formula & symmetry & case & functional & work function [eV] \\
\hline
Mg2Ni3P & R-3m & (0001) surface, another cut, no spin & DFT (r2SCAN) & 3.37 \\
MgNiIn4 & Cmcm & (130) surface, no spin & DFT (r2SCAN) & 3.98 \\
monoclinic HfZr$_{2}$O & C2/c & (33-1) surface plane & DFT (LDA) & 3.36 \\
monoclinic Ba$_{6}$Ga$_{2}$O & P2$_{1}$/c & (10-4) surface plane & DFT (r2SCAN) & 2.44 \\
ScHf3N & Pm-3m & (111) surface & DFT (r2SCAN) & 4.15 \\
trigonal Ti$_{6}$N & P-31m & (11-21) surface plane & DFT (r2SCAN) & 4.01 \\
maslovite (BiPtTe) & - & (210) surface plane & DFT (r2SCAN) & 4.42 \\
tetragonal ThAu$_{2}$Al$_{2}$ & P4/nmm & (100) surface plane & DFT (r2SCAN) & 4.16 \\
Ta2Ir & P42/mnm & (310) surface & DFT (r2SCAN) & 4.49 \\
tetragonal YZrGa & I4/mmm & (001) surface plane & DFT (PBEsol) & 2.95 \\
La4YTe7 & C2/m & (101) surface & r²SCAN+rVV10 & 4.10 \\
orthorhombic MoRuP & - & (210) surface plane & r²SCAN+rVV10 & 4.65 \\
tetragonal LaNi$_{2}$GeSb & P4/nmm & (100) surface plane, no spin & DFT (r2SCAN) & 4.00 \\
ZrPtSi & Pnma & (210) surface & DFT (r2SCAN) & 4.32 \\
orthorhombic V$_{3}$CAs & Cmcm & (130) surface plane & DFT (PBEsol) & 4.35 \\
tetragonal dinickel boride & I4/mcm & (101) surface plane, no spin & RPBE & 4.69 \\
monoclinic Y$_{8}$C$_{3}$O$_{2}$ & C2/m & (100) surface plane & r²SCAN+rVV10 & 3.81 \\
cubic Pr$_{3}$SnN & Pm-3m & (210) surface plane & DFT (r2SCAN) & 2.78 \\
tetragonal Nb$_{4}$CoSi & P4/mcc & (102) surface plane, no spin & DFT (r2SCAN) & 3.81 \\
BaZnBi2 & I4/mmm & (105) surface & DFT (PBEsol) & 3.54 \\
orthorhombic BaCu$_{3}$Al$_{2}$ & Cmcm & (110) surface plane & DFT (r2SCAN) & 2.80 \\
C15 ZrCo$_{2}$ & Fd-3m & (210) surface plane & DFT (r2SCAN) & 3.83 \\
rhombohedral Sr$_{3}$Ag$_{2}$ & R-3 & (10-11) surface plane & DFT (r2SCAN) & 2.71 \\
triclinic CoNi$_{7}$Si$_{8}$ & P-1 & (1-11) surface plane, no spin & DFT (r2SCAN) & 4.74 \\